First-principles data

At the r2SCAN+rVV10 level, orthorhombic Sr2CaP4 in Fdd2 shows a rms displacement at 298 K (Sr, a) of 0.094 Å, a rms displacement at 298 K (Sr, b) of 0.091 Å, a rms displacement at 298 K (Sr, c) of 0.100 Å, a rms displacement at 298 K (Ca, a) of 0.110 Å, a rms displacement at 298 K (Ca, b) of 0.147 Å and a rms displacement at 298 K (Ca, c) of 0.088 Å. According to r2SCAN+rVV10, tetragonal Cu2HgSnTe4 in I-42m has a rms displacement at 298 K (Cu, c) of 0.145 Å, a rms displacement at 298 K (Cu, perpendicular to c) of 0.137 Å, a rms displacement at 298 K (Hg, c) of 0.148 Å, a rms displacement at 298 K (Hg, perpendicular to c) of 0.159 Å, a rms displacement at 298 K (Sn, c) of 0.109 Å and a rms displacement at 298 K (Sn, perpendicular to c) of 0.115 Å. At the r2SCAN level, MgB2C2 in Cmce shows a rms displacement at 298 K (C, a) of 0.052 Å, a rms displacement at 298 K (C, b) of 0.052 Å and a rms displacement at 298 K (C, c) of 0.084 Å. At the r2SCAN level, orthorhombic Mg2(BO3)F in Pnma shows a rms displacement at 298 K (Mg, a) of 0.070 Å, a rms displacement at 298 K (Mg, b) of 0.073 Å, a rms displacement at 298 K (Mg, c) of 0.082 Å, a rms displacement at 298 K (B, a) of 0.066 Å, a rms displacement at 298 K (B, b) of 0.071 Å and a rms displacement at 298 K (B, c) of 0.066 Å. According to r2SCAN, orthorhombic LiCaAs in Pnma has a rms displacement at 298 K (As, a) of 0.088 Å, a rms displacement at 298 K (As, b) of 0.083 Å and a rms displacement at 298 K (As, c) of 0.095 Å. At the r2SCAN+U level, Mn2Fe(PO4)3 in C2/c shows a rms displacement at 298 K (P, a) of 0.075 Å, a rms displacement at 298 K (P, b) of 0.064 Å, a rms displacement at 298 K (P, c) of 0.077 Å, a rms displacement at 298 K (O, a) of 0.107 Å, a rms displacement at 298 K (O, b) of 0.104 Å and a rms displacement at 298 K (O, c) of 0.108 Å. At the r2SCAN level, monoclinic Sr2LaSbO6 in P21/c shows a rms displacement at 298 K (Sb, a) of 0.057 Å, a rms displacement at 298 K (Sb, b) of 0.056 Å, a rms displacement at 298 K (Sb, c) of 0.057 Å, a rms displacement at 298 K (O, a) of 0.097 Å, a rms displacement at 298 K (O, b) of 0.097 Å and a rms displacement at 298 K (O, c) of 0.099 Å. At the r2SCAN level, CaBiSbO6 in P-31c shows a rms displacement at 298 K (O, c) of 0.092 Å and a rms displacement at 298 K (O, perpendicular to c) of 0.086 Å. According to r2SCAN, orthorhombic Zn2InTaN4 in Pmn21 has a rms displacement at 298 K (Zn, a) of 0.080 Å, a rms displacement at 298 K (Zn, b) of 0.076 Å, a rms displacement at 298 K (Zn, c) of 0.080 Å, a rms displacement at 298 K (In, a) of 0.068 Å, a rms displacement at 298 K (In, b) of 0.075 Å and a rms displacement at 298 K (In, c) of 0.076 Å. At the r2SCAN level, HfPd5Si in P4/mmm shows a rms displacement at 298 K (Hf, c) of 0.069 Å, a rms displacement at 298 K (Hf, perpendicular to c) of 0.066 Å, a rms displacement at 298 K (Pd, c) of 0.066 Å, a rms displacement at 298 K (Pd, perpendicular to c) of 0.068 Å, a rms displacement at 298 K (Si, c) of 0.072 Å and a rms displacement at 298 K (Si, perpendicular to c) of 0.069 Å. According to r2SCAN, ZnGaON in Pmc21 has a rms displacement at 298 K (Zn, a) of 0.073 Å, a rms displacement at 298 K (Zn, b) of 0.076 Å, a rms displacement at 298 K (Zn, c) of 0.083 Å, a rms displacement at 298 K (Ga, a) of 0.067 Å, a rms displacement at 298 K (Ga, b) of 0.067 Å and a rms displacement at 298 K (Ga, c) of 0.067 Å. According to r2SCAN, hexagonal Sr3(BO3)P in P63/mmc has a rms displacement at 298 K (Sr, c) of 0.094 Å, a rms displacement at 298 K (Sr, perpendicular to c) of 0.089 Å, a rms displacement at 298 K (B, c) of 0.093 Å, a rms displacement at 298 K (B, perpendicular to c) of 0.070 Å, a rms displacement at 298 K (P, c) of 0.089 Å and a rms displacement at 298 K (P, perpendicular to c) of 0.102 Å.